Computed values

At the r²SCAN+rVV10 level, the band of the umbrella of CH3 bonded to N (mixed with the antisymmetric deformation of CH3 bonded to Si; 2 modes per cell) at the reacting site after the step SiMe3(NMe2) → SiMe3* + NMe2* on uncovered (111) face of rhodium (in-plane cell area of 1.0 nm²) (remark: not checked against measurements; the product may have lower forms) shows an infrared intensity (per cell, field normal to the surface) of 3.1 km/mol. At the transition-state theory with Eckart tunneling on ωB97M-V//ωB97X-D3(BJ) level, the gas-phase addition MoO2(acac)2 + SiH2Cl2 → MoO(SiH2ClO)(acac)2Cl (acac: acetylacetonate) (remark: not checked against measurements; part of the path wasn't followed, so the barrier may be higher; may be far slower at low pressure) shows a log10 of the reaction probability per collision (100 °C, high-pressure limit) of -13.8, a log10 of the reaction probability per collision (200 °C, high-pressure limit) of -12.4, a log10 of the reaction probability per collision (300 °C, high-pressure limit) of -11.4 and a log10 of the reaction probability per collision (400 °C, high-pressure limit) of -10.7. According to LC-ωPBE-D3(BJ)/SMD//B3LYP-D4, the splitting of the SiF2-Si bond by NH2O⁻ at a (100)-type edge atom of a water-solvated ten-atom silicon cage with dangling bonds saturated by hydrogen (microsolvated by 3 extra waters, 1 mol/L etchant, associative route) (remark: this method missed its lab check) has a Gibbs energy barrier at 25 °C (largest rise from the reactants or any minimum reached first) of 35.8 kJ/mol and a log10 of the Eyring rate per bond in s⁻¹ (25 °C, 1 mol/L of etchant) of 6.5. At the RPBE on r²SCAN geometries level, Cd_i diffusion in nickel disilicide (NiSi2) in Fm-3m (remark: not checked against measurements) shows a migration barrier (in all three dimensions) of 1.67 eV and a solution energy at the highest saddle (against bulk Cd) of 6.02 eV. At the r²SCAN+rVV10//rev-vdW-DF2 level, Ti(CH3CH(CH2)O)(CH3CH(CH3)O)3 adsorbed on Si/Ti-terminated C54-TiSi2(131) (axes a < b < c) (remark: the same calculation in rev-vdW-DF2 missed its lab check) shows a formation energy (against Ti(s), CH4(g), H2O(g) and H2(g)) of 1.47 eV. At the r2SCAN level, C substituting for O in alpha-alumina in R-3c (spin-polarized, total moment 1 μB at charge state +1 and 2 μB at charge state 0) (remark: one charge is never the lowest (negative U)) shows a mass-weighted displacement ΔQ between the charge states (+1/0) of 3.77 amu^½ Å and a largest displacement of an atom between the charge states (+1/0) of 0.64 Å. At the rev-vdW-DF2 level, an ordered monolayer of the silanetriol C4H12O3Si (O-H* + R-Si(OH)3 → O-Si(OH)2R* + H2O, R = butyl) on hydroxylated monoclinic HfO2(001), with 7.6 bridging OH per nm² (3.79 molecules per nm², 1 per cell) (remark: this kind of calculation missed its lab check; such tilts were far too large; the silanes aren't cross-linked) shows a tilt of the tails from the surface normal of 48 degrees. According to RPBE//rev-vdW-DF2, SiH3SiH2SiH2 adsorbed on the (100) face of CoSi terminated by both cobalt and silicon and already bearing 13.7 silicon adatoms per square nanometer (in-plane cell area 1.17 nm²) (remark: the same calculation in rev-vdW-DF2 missed its lab check on clean surfaces; an adsorbate has partly split; an adsorbed state may be short-lived; the clean surface was searched harder than the layer) has a change in adsorption energy from the clean surface (positive if weaker) of 1.77 eV. According to binary-encounter-Bethe (BEB) theory on G0W0 levels//ωB97X-D3(BJ), gaseous NbCl4(OiPr) (name: tetrachloro(isopropoxo)niobium) (remark: not checked against measurements) has a peak total electron-impact ionization cross section of 28.2 Å² and an electron energy at the peak of the ionization cross section of 72 eV. According to r²SCAN+rVV10//rev-vdW-DF2, the reaction Al(iPr-amd)Cl2* → AlCl2* + iPr-amd* on Al/Cu-terminated η2-CuAl(001) (axes b < c < a) (iPr-amd: N,N'-diisopropylacetamidinate) (remark: the same calculation in rev-vdW-DF2 missed its lab check) has an activation barrier from the adsorbed reactant of 0.30 eV and an energy of the transition state relative to the gas-phase reactant of -1.52 eV. According to r2SCAN, F on C's site at the threading edge (a-type) dislocation in SiC in P63mc (4H polytype, Burgers vector 1/3⟨11-20⟩, line along [0001], glide plane (1-100), lowest core structure found, one defect per 10.1 Å of line) has a distance from F to its nearest atom (in the bulk, charge +1) of 1.78 Å and a Löwdin charge of F (in the bulk, charge +1) of -0.41 e. At the harmonic transition-state theory on r²SCAN+rVV10//rev-vdW-DF2 level, the reaction Ni(tmeda)Cl2* + H* → Ni(tmeda)Cl* + HCl* on Ni/Si-terminated NiSi(111) precovered with 2.6 H per nm² (1.54 nm² cell, tmeda: tetramethylethylenediamine) (remark: the same calculation in rev-vdW-DF2 missed its lab check on clean surfaces' barriers; an adsorbed state may be short-lived; the layer rearranges into a higher form than its reference, and a lower one may exist; may be too fast, as any rise to the separated fragments isn't counted) shows a log10 of the forward rate constant in s⁻¹ (200 °C, per site at unit coverages) of -1.4, a log10 of the forward rate constant in s⁻¹ (300 °C, per site at unit coverages) of 1.2 and a log10 of the forward rate constant in s⁻¹ (400 °C, per site at unit coverages) of 3.0.